Compound; Space group; Case; Theory; Result; lab value
Yb3S2F4; I4/mmm, #139; -; r²SCAN; "density 7.92 g/cc; energy above the lowest-energy combination of other phases -76 meV per atom; cohesive energy E_c 5.18 eV atom⁻¹; density of states at the Fermi level 1.46 per eV per atom"; -
LaPtZn; Pnma, #62; -; r²SCAN; "density 10.32 g/cc; energy above the lowest-energy combination of other phases -29 meV per atom; cohesive energy E_c 4.66 eV atom⁻¹; density of states at the Fermi level 0.67 per eV per atom"; -
YBr3; R-3; -; r²SCAN+D4; "density 3.87 g/cc; energy above the lowest-energy combination of other phases -251 meV per atom"; density = 3.95 g/cm³ (FeCl3 type)
dolomite-type BaTi(BO3)2; R-3; -; r²SCAN; "density 4.18 g/cc; energy above the lowest-energy combination of other phases -15 meV per atom; cohesive energy E_c 6.64 eV atom⁻¹"; -
Ti2ZnN; P63/mmc, #194; -; r²SCAN; "density 5.59 g/cc; energy above the lowest-energy combination of other phases 39 meV per atom; cohesive energy E_c 5.05 eV atom⁻¹; density of states at the Fermi level 0.47 per eV per atom"; -
W3Si4; I4/mmm; -; r²SCAN; "density 11.47 g/cc; cohesive energy E_c 6.35 eV atom⁻¹; density of states at the Fermi level 0.148 per eV per atom"; -
potassium tin trichloride; Pnma, #62; -; r²SCAN+rVV10; "density 3.19 g/cc; energy above the lowest-energy combination of other phases 1 meV per atom; cohesive energy E_c 3.33 eV atom⁻¹"; -
Y2NBr2; P-3m1, #164; without spin polarization; rev-vdW-DF2; "density 5.27 g/cc; density of states at the Fermi level 0.295 per eV per atom"; -
beta-LAH; -; -; rev-vdW-DF2; "density 1.18 g/cc; energy above the lowest-energy combination of other phases 17 meV per atom"; LiAlH4 (monoclinic, P21/c): density = 0.917 g/cm³
CsCaAs; Pnma, #62; -; r²SCAN+rVV10; "density 4.13 g/cc; energy above the lowest-energy combination of other phases 82 meV per atom; cohesive energy E_c 3.02 eV atom⁻¹"; -
ThCoGe; Pnma, #62; -; r²SCAN; "density 10.49 g/cc; energy above the lowest-energy combination of other phases 51 meV per atom; cohesive energy E_c 5.40 eV atom⁻¹; density of states at the Fermi level 0.16 per eV per atom"; -
ScMg2; Cmmm; -; r²SCAN; "density 2.25 g/cc; energy above the lowest-energy combination of other phases 10 meV per atom; cohesive energy E_c 2.51 eV atom⁻¹; density of states at the Fermi level 0.77 per eV per atom"; -
Zr2Ga3; Immm; no spin; r²SCAN; "density 7.08 g/cc; cohesive energy E_c 4.62 eV atom⁻¹; density of states at the Fermi level 0.42 per eV per atom"; -
Cs3TlV2O6F2; C2; -; r²SCAN; "density 4.65 g/cc; energy above the lowest-energy combination of other phases 7 meV per atom; cohesive energy E_c 4.79 eV atom⁻¹"; -
ErNi2Ge2; I4/mmm; -; r²SCAN; "density 9.13 g/cc; energy above the lowest-energy combination of other phases -51 meV per atom; density of states at the Fermi level 0.60 per eV per atom"; -
lutetium oxide hydroxide; Pmn21, #31; -; r²SCAN; "density 7.94 g/cc; energy above the lowest-energy combination of other phases 25 meV per atom; cohesive energy E_c 5.90 eV atom⁻¹"; -